DFT results

formula	space group	method	result
UB2C	R-3m	DFT-r2SCAN	magnetic moment 0.51 μB/atom
MgTe	F-43m	DFT-r2SCAN	photon energy at which the absorption coefficient reaches 10 μm⁻¹ 4.066 eV; reflectivity R(λ = 589 nm) 17.46 %; RI at 589 nm 2.436; optical extinction coefficient at a wavelength of 589 nm 0.000; RI at 193 nm 2.262; optical extinction coefficient at a wavelength of 193 nm 2.124
AgIr5	P4/mmm	PET-OMAD-S (machine-learned potential)	elastic constant C44 139.7 GPa; Poisson's ratio νH in the Hill approximation 0.265; longitudinal wave speed cL in a polycrystal 4.924 km/s; speed of sound (shear waves, polycrystal) 2.785 km/s; θD^el 378.3 K
Li2GaAlO4	Pmn21	PET-OMat-S (machine-learned potential)	cell volume per atom 10.6 Å³ per atom
TaNbGe	P4/nmm	PET-OMat-S (machine-learned potential)	E_f -0.30 eV/atom
Sn3MgO4	I4mm	DFT-HSE06	computed bandgap energy 1.47 eV
ZnSr2F6	I4/mmm	v2-sregTM	directional harmonic mean hole mass ⟨1/mh*⟩⁻¹ 1.228 mₑ
MnBr2Cl	Ama2	r²SCAN+rVV10	magnetic moment 1.00 μB/atom